Simulation summary

With r2SCAN on r2SCAN+rVV10 geometries, we obtain for 2H-MoSe2 (P63/mmc) with Te on 1% of the Se sites (3.2×10²⁰ cm⁻³) (bulk layered crystal, periodic array of neutral dopants, at the undoped r2SCAN+rVV10 lattice, no spin-orbit coupling) (remark: not checked against measurements) a height of the conduction valley at 0.25 of the K-to-H distance above the conduction band minimum in the pristine host of 0.179 eV, a Δ(E_valley − E_CBM) on doping for the conduction valley at fraction 0.25 from K toward H of 0.010 eV, a K valley depth below the valence band maximum (undoped host) of 0.323 eV and a doping-induced change in the energy separation between the valence band maximum and the valence valley at K of -0.005 eV.